First-principles data

r2SCAN+rVV10 gives the orthorhombic YNiAl3(010) surface (No. 62) (8.0-Å-thick slab) (remark: doubtful: it includes the strain energy of another functional's geometry) a surface formation energy of 1.8 J/m2.

HSE06 predicts that the tetragonal BeCd3Te4(100) surface (No. 121) (15.7-Å-thick slab) has a surface formation energy of 0.7 J/m2.

r²SCAN predicts that the tetragonal Sc3CoCu2(101) surface (No. 123) (9.0-Å-thick slab) has a surface formation energy of 1.8 J/m2.

BLYP predicts that the orthorhombic YAsO(100) surface (No. 44) (3.9-Å-thick slab) (remark: doubtful: it includes the strain energy of another functional's geometry) has a surface formation energy of 0.4 J/m2.

LDA predicts that the orthorhombic CsPSSe2(110) surface (No. 71) (11.4-Å-thick slab) (remark: doubtful: it includes the strain energy of another functional's geometry) has a surface formation energy of 0.1 J/m2.

r²SCAN predicts that the tetragonal LaSc5Rh4(110) surface (No. 123) (9.1-Å-thick slab) has a surface formation energy of 1.4 J/m2.

HSE12s+SOC predicts that the (110) surface of ZrTi2Nb6 (C2/m) (8.3 Å film) (remark: doubtful: it includes the strain energy of another functional's geometry) has a surface formation energy of 2.3 J/m2.

EAM (force field) gives the monoclinic Ti4Mo(010) surface (No. 11) (4.4-Å-thick slab) (remark: doubtful) a surface formation energy of 1.5 J/m2.

r2SCAN+SOC predicts that the (100) surface of Sr2Ir2Sn (C2/c) (9.9 Å film) (remark: doubtful: it includes the strain energy of another functional's geometry) has a surface formation energy of 1.3 J/m2.

LDA predicts that the (010) surface of MgIrP (P21/c) (5.2 Å film) (remark: doubtful: it includes the strain energy of another functional's geometry) has a surface formation energy of 1.8 J/m2.

r²SCAN predicts that the tetragonal Y3ScAg2(101) surface (No. 123) (6.8-Å-thick slab) has a surface formation energy of 1.1 J/m2.

PBEsol gives the monoclinic strontium carbonate(010) surface (No. 11) (5.1-Å-thick slab) a surface formation energy of 0.7 J/m2.

HISS gives the monoclinic MgAl2GeO6(001) surface (No. 15) (10.0-Å-thick slab) (remark: doubtful: it includes the strain energy of another functional's geometry) a surface formation energy of 1.2 J/m2.

r²SCAN gives the (11-20) surface of Nb4GeC2Sb (P-6m2) (4.9 Å film) a surface formation energy of 2.0 J/m2.

MS1 predicts that the tetragonal FePt2(001) surface (No. 139) (11.3-Å-thick slab) (remark: doubtful: it includes the strain energy of another functional's geometry) has a surface formation energy of 1.7 J/m2.

PET-MAD-S 1.6 (machine-learned potential) gives the (110) surface of RuRhPt2Al4 (P4mm) (6.5 Å film) a surface formation energy of 1.7 J/m2.

r²SCAN gives the tetragonal YMnAu4(110) surface (No. 123) (7.5-Å-thick slab) a surface formation energy of 0.9 J/m2.

HSE06 predicts that the D022 MoNi3(100) surface (No. 139) (3.5-Å-thick slab) (remark: doubtful: it includes the strain energy of another functional's geometry) has a surface formation energy of 2.7 J/m2.

PET-OMat-S (machine-learned potential) gives the trigonal Ru5Co3(11-20) surface (No. 156) (6.6-Å-thick slab) a surface formation energy of 2.8 J/m2.

HSE06 predicts that the tetragonal MgLaCuGa2(100) surface (No. 119) (4.3-Å-thick slab) (remark: doubtful: it includes the strain energy of another functional's geometry) has a surface formation energy of 1.1 J/m2.

HSE06 gives the tetragonal HfRuPdGa(100) surface (No. 119) (8.4-Å-thick slab) (remark: doubtful: it includes the strain energy of another functional's geometry) a surface formation energy of 2.1 J/m2.

r²SCAN gives the rhombohedral La5As4Bi(11-20) surface (No. 166) (6.5-Å-thick slab) a surface formation energy of 1.2 J/m2.

BEEF-vdW gives the rhombohedral LaPt4CuGa2(11-20) surface (No. 166) (8.5-Å-thick slab) (remark: doubtful: it includes the strain energy of another functional's geometry) a surface formation energy of 1.2 J/m2.

MACE-MPA-0 (machine-learned potential) predicts that the (100) surface of USbTe (P4/nmm) (4.2 Å film) has a surface formation energy of 0.5 J/m2.

PET-OMAD-S (machine-learned potential) gives the tetragonal Au2AgIn(100) surface (No. 119) (6.1-Å-thick slab) a surface formation energy of 1.0 J/m2.

HSE06 gives the trigonal BaIrGeO6(11-20) surface (No. 149) (10.2-Å-thick slab) (remark: not the ground state; doubtful: it includes the strain energy of another functional's geometry) a surface formation energy of 0.6 J/m2.

PBEsol predicts that the orthorhombic Ag4Cu(100) surface (No. 63) (5.9-Å-thick slab) has a surface formation energy of 1.2 J/m2.

r²SCAN gives the (001) surface of CsHg2GaTe4 (I222) (18.9 Å film) a surface formation energy of 0.1 J/m2.

PET-MAD-S 1.6+D3(BJ) (machine-learned potential) gives the tetragonal NaLi2AgI4(100) surface (No. 121) (9.9-Å-thick slab) a surface formation energy of 0.4 J/m2.

PBEsol predicts that the monoclinic Cs3BAs2(110) surface (No. 15) (13.5-Å-thick slab) has a surface formation energy of 0.2 J/m2.

HSE06 gives the trigonal CoAuIn3(11-20) surface (No. 156) (4.5-Å-thick slab) (remark: doubtful: it includes the strain energy of another functional's geometry) a surface formation energy of 0.9 J/m2.

PET-OMat-S (machine-learned potential) predicts that the orthorhombic Ta6W5Al(001) surface (No. 71) (13.6-Å-thick slab) has a surface formation energy of 2.9 J/m2.